compound & case & method & remark & bond length Ru-O [Å] & shortest bond length Ru-Ru [Å] & longest bond length Ru-Ru [Å] & bond length Ru-Cl (to the adsorbate) [Å] \\
\hline
Ru(0001)-(2×2) with 0.25 ML of O in hcp sites & surface Ru atom (bonded to O and 9 Ru, and to Cl of the adsorbate; 1.1 Å below the adsorbate-free surface's top heavy atom; one of 2 alike) beside reacted MoOCl4 (split into Cl3MoO (on O and Ru) and Cl (on Ru)), surface concentration Γ = 0.99 nm⁻² & r2SCAN+rVV10 & other products may be lower & 2.02 & 2.57 & 2.86 & 2.51 \\